First-principles data

Calculations on the Ru adatom on RuSi(211) (CsCl prototype, Ru/Si termination) (bulk-terminated surface) with DFT-r2SCAN (remark: this method missed its lab check on pure metals' adatoms; its lowest form is Ru on Si's site plus Si adatom; may include the magnetism of the slab's underside; uses lower magnetic states in which it wasn't relaxed; this ideal face wouldn't be stable in equilibrium) yield a barrier height for migration along the [01-1] direction of 1.86 eV, a diffusion activation energy parallel to [01-1], including the defect formation energy, for the stoichiometric crystal at 300 °C of 3.93 eV and a migration energy barrier Em along [01-1] with respect to the path's lowest metastable configuration of 1.68 eV.

Calculations on diffusion of Ni-site Al via Ni vacancies in MnP-type nickel monosilicide (path: the lowest for long-range travel along one line) with RPBE (remark: not checked against measurements) yield an Em of 2.26 eV.

With DFT-r2SCAN, we obtain for Co diffusing by the vacancy mechanism in ruthenium (Ru) (#194) (occupying the Ru lattice site, associated with a missing Ru atom) (remark: not checked against measurements) a barrier to long-range 3D migration of 2.01 eV, a highest saddle-point energy for solute jumps, relative to the most stable solute–vacancy pair of 1.40 eV and a vacancy–solute binding energy, positive for attraction of 0.11 eV.

Calculations on diffusion of W-site In via W vacancies in α-tungsten (path: the lowest for long-range travel) with DFT-PBEsol yield an Em of 2.06 eV.

With DFT-HSE06, we obtain for diffusion of interstitial Cu in zinc-blende ZnS (path: the lowest for long-range travel, charge +1) (remark: a loosely converged saddle; not checked against measurements) an Em of 0.49 eV, a migration volume (positive if pressure raises the barrier) of -2.5 Å3, a strain derivative of the migration barrier for biaxial strain in the (001) plane (tensile positive), minimum over orientations of 9 meV/%, a strain derivative of the migration barrier for biaxial strain in the (001) plane (tensile positive), maximum over orientations of 10 meV/%, a lowest (signed) strain coefficient of the migration energy among orientations, under uniaxial tension along [110] of 4 meV/% and a maximum strain derivative of the migration barrier over orientations, uniaxial stress along [110] (tensile strain positive) of 6 meV/%.

Calculations on diffusion of the Si self-interstitial along the coincidence interface of tetragonal MoSi2(110) with Si-terminated 3C-SiC(111) (coincidence-site match of 4:9 surface cells, θ = 0.1°, SiC strain -2%, -2.3%) with DFT-PBEsol (remark: the same calculation in r2SCAN missed its lab check; an idealized interface) yield a migration activation energy Ea,m parallel to [-111] of 0.83 eV, an in-plane hopping barrier perpendicular to [-111] of 0.83 eV, a migration barrier along the easiest direction, referenced to bulk of 0.42 eV and a migration barrier in the easiest direction minus the bulk's, plus the segregation energy of -2.69 eV.

With RPBE, we obtain for the Ta adatom on Si-terminated CuAl2-type Ta2Si(211) (top atoms shifted to the lowest form found in the cut's own cell) (remark: the same calculation in r2SCAN missed its lab check on pure metals' adatoms; this form of the face wouldn't be stable in equilibrium) a barrier height for migration along the [-111] direction of 1.31 eV, a diffusion activation energy parallel to [-111], including the defect formation energy, for the stoichiometric crystal at 300 °C of 2.06 eV and a migration energy barrier Em along [-111] with respect to the path's lowest metastable configuration of 1.11 eV.

Calculations on diffusion of interstitial Ru in tungsten disilicide (WSi2) (#139) with PBEsol on r2SCAN geometries (remark: not checked against measurements) yield a migration barrier within the (001) plane of 2.80 eV and a barrier to long-range 3D migration of 3.07 eV.

With DFT-PBEsol, we obtain for the Zr adatom on Al-terminated D023 Al3Zr(112) (unreconstructed surface, lowest-energy termination) (remark: the same calculation in r2SCAN missed its lab check on pure metals' adatoms; uses lower magnetic states in which it wasn't relaxed) a barrier height for migration along the [-110] direction of 0.83 eV and a diffusion activation energy parallel to [-110], including the defect formation energy, for the stoichiometric crystal at 300 °C of 2.63 eV.

Calculations on diffusion of O-site N via O vacancies in zincite (zinc oxide) (path: the lowest for long-range travel within one plane, charge +1) with DFT-PBEsol (remark: not checked against measurements) yield an Em of 1.43 eV.

With DFT-PBEsol, we obtain for diffusion of interstitial H in fcc copper (path: the lowest for long-range travel) an Em of 0.40 eV.

Calculations on an adsorbed Si atom on C49 TiSi2(021) with Si termination (most stable of the surface-atom displacements tried in the original surface cell) with DFT-PBEsol (remark: the same calculation in r2SCAN missed its lab check on pure metals' adatoms; uses lower magnetic states in which it wasn't relaxed) yield a barrier height for migration along the [100] direction of 0.49 eV, a diffusion activation energy parallel to [100], including the defect formation energy, for the stoichiometric crystal at 300 °C of 0.82 eV and a migration energy barrier Em along [100] with respect to the path's lowest metastable configuration of 0.49 eV.